Calculated properties

According to LMBJ, Ba1 Bi1 Hg1 Na1 in F-43m has a harmonic average of the effective mass of holes over crystal directions of 0.779 m₀. According to r²SCAN, Ag2 Hg1 S2 Te2 Zr1 in C2 has a harmonic average of the effective mass of holes over crystal directions of 0.793 m₀.